Computed values

Q: What does PBEsol at r2SCAN's lattice give for Sb_Si-C_i in Si (charge 0, Cs symmetry, local vibrational mode: the 3rd highest of 3, mostly of atoms other than the defect's C)?
A: The harmonic wavenumber (64-site cell, one k-point) is 526 cm-1.